DFT results

1. reaction Ru(hfac)2(CO)2* → Ru(hfac)2(CO)* + CO* on Ru(0001), hfac: hexafluoroacetylacetonate: RPBE//rev-vdW-DF2 (remark: the reactant is unbound in this method, so this means little; the top lies below the separated reactants or products) activation energy from the adsorbed reactant -0.48 eV